Computed values

Q: What does DFT-PBEsol give for ZnPt₅Rh₄(110) in #123 (7.7 Å thick film)?
A: The surface energy γ is 2.39 J/m².

Q: What does HISS give for Cd₂Re₅MnGe₄ in #65 (remark: not the ground state)?
A: The average DOS within approximately ±0.4 eV of the Fermi level is 0.333 states/eV per atom, the spin polarization around the Fermi energy is -16.50 % and the largest local magnetic moment (spin contribution) is 4.268 μB.

Q: What does DFT-r2SCAN give for Ag₃CuSb₄S₈ in #6?
A: The calculated band-gap energy is 1.07 eV.

Q: What does DFT-HSE06 give for Ga₄In₂As₃Sb₃(101̄0) in #157 (19.1 Å thick film)?
A: The calculated band-gap energy is 0.87 eV.

Task: estimate the HISS result for MnSc₂Ge₂(100) in #127 (9.8 Å thick film) (remark: not the ground state).
Answer: work function φ 3.30 eV

Q: What does DFT-r2SCAN give for AlV₄Se₈(001) in #216 (10.1 Å thick film)?
A: The largest local magnetic moment (spin contribution) is 1.863 μB.

Task: estimate the DFT-r2SCAN result for AgPt₂S₃ in #164 (remark: doubtful).
Answer: CBM effective mass 0.27 m0

Task: estimate the DFT-r2SCAN result for a neutral W_Ta center in W₄Ta in #87 (25-atom host supercell).
Answer: mean outward displacement of first-shell atoms from the defect site -0.017 Å and maximum host-atom displacement 0.018 Å

Q: What does DFT-HSE06 give for GaRbP in #12?
A: The calculated lowest direct bandgap is 1.462 eV.

Task: estimate the DFT-HSE06 result for orthorhombic perovskite NbSrO₃(001) (11.3 Å thick film).
Answer: calculated band-gap energy 0.00 eV

Q: What does r2SCAN+D3(BJ)-ATM give for Cu₃SbTe₄(010) in #31 (14.6 Å thick film)?
A: The work function φ is 5.10 eV.

Q: What does WC give for RuCaBa₂O₆ in #225 (remark: not the ground state)?
A: The formation energy from the elements is -2.29 eV atom⁻¹.

Task: estimate the r2SCAN+D3(BJ) result for a Zr_Hf center (site 2 of 3) in Hf₃S₄Te₂ in #156 (1 out of 12).
Answer: substitutional energy -0.03 eV

Task: estimate the DFT-r2SCAN result for Sn₆Se₄S in #5 (remark: doubtful: the cell and its end members may not have kept one structure).
Answer: mixing enthalpy with respect to C2/m Sn₆S₅ and C2/m Sn₆Se₅ -2.125 meV per atom

Task: estimate the MACE-MPA-0 (machine-learned potential) result for a Tl_In center (site 2 of 2) in In₂YCsCl₆ in #146 (1 out of 6).
Answer: substitutional energy -0.44 eV

Q: What does HSE03 give for Nb₂TiSiGe₅ in #5?
A: The volume is 15.6 Å³/atom.

Q: What does DFT-r2SCAN give for a neutral Vac_Zr center (site 3 of 8) in Zr₇As₄ in #2 (44-atom host supercell, Zr-rich regime)?
A: The E_form is 2.40 eV.

Q: What does DFT-HSE06 give for HfTa3Si2 in Fmm2?
A: The average DOS within approximately ±0.4 eV of the Fermi level is 0.401 states/eV per atom.

Task: estimate the DFT-PBEsol result for Ag₆RbCsS₄ in #12.
Answer: formation energy from the elements -0.42 eV atom⁻¹

Q: What does PET-OMat-S (machine-learned potential) give for Ga₄Pt₂Y₃(001) in #12 (15.4 Å thick film)?
A: The surface energy γ is 1.04 J/m².

Task: estimate the r2SCAN-L result for a neutral P_Sc center (15-fold site) in Ni₁₂Sc₂P₇ in #174 (42-atom host supercell).
Answer: average DOS within approximately ±0.4 eV of the Fermi level 0.524 states/eV per atom

Task: estimate the DFT (LDA) result for TaNbCN in P3m1.
Answer: average DOS within approximately ±0.4 eV of the Fermi level 0.489 states/eV per atom

Q: What does DFT-r2SCAN give for CoNiMn2 in P4/mmm?
A: The crystallographic density D_x is 7.875 g cm⁻³, the average nearest-neighbor distance ⟨d_NN⟩ is 2.498 Å, the average bond length from Ni to its 8 closest atoms is 2.498 Å and the average bond length from Co to its 8 closest atoms is 2.498 Å.

Q: What does DFT-HSE06 give for As substituting for S in Pb4SnSSe4 in R3m (1 in 4)?
A: The calculated widest band gap in the vicinity of the Fermi level is 0.257 eV and the calculated energy gap between occupied and unoccupied states is 0.000 eV.

Task: estimate the DFT-PBEsol result for Ag₂CaSi₂ in #139.
Answer: average DOS within approximately ±0.4 eV of the Fermi level 0.291 states/eV per atom

Q: What does DFT-PBEsol give for Pd₇Pt₃ in #12?
A: The average DOS within approximately ±0.2 eV of the Fermi level is 1.880 states/eV per atom, the G_VRH is 60.11 GPa, the Hill Young's modulus E_H is 165.9 GPa, the Poisson's ratio (Voigt–Reuss–Hill average) is 0.380, the isotropic aggregate V_P is 4.540 km/s and the polycrystalline transverse sound velocity is 1.997 km/s.

Q: What does DFT-HSE06 give for KAs in #19?
A: The calculated widest band gap in the vicinity of the Fermi level is 1.351 eV and the calculated energy gap between occupied and unoccupied states is 1.351 eV.

Task: estimate the BLYP result for Mo₂CaO₆ in #12.
Answer: largest local magnetic moment (spin contribution) 0.806 μB

Q: What does vdW-DF2 give for a neutral Li interstitial in Ca6PtO8 in Fm-3m (30-atom cell)?
A: The net spin magnetization integrated over the cell is 1 μB and the largest local magnetic moment (spin contribution) is 0.483 μB.

Q: What does vdW-DF2 give for a Cu_Cd center (site 2 of 2) in Zn₃Cd₂Be₂S₇ in #8 (1 out of 6) (remark: doubtful: it includes the strain energy of another functional's geometry)?
A: The substitutional energy is 1.15 eV.

Q: What does GW (G0W0 from r2SCAN) give for WSTe in R3m?
A: The calculated lowest direct bandgap is 2.144 eV.

Q: What does DFT-HSE06 give for CoIrZrHf in #216 (remark: not the ground state)?
A: The average DOS within approximately ±0.4 eV of the Fermi level is 0.346 states/eV per atom, the spin polarization around the Fermi energy is 50.70 % and the largest local magnetic moment (spin contribution) is 1.897 μB.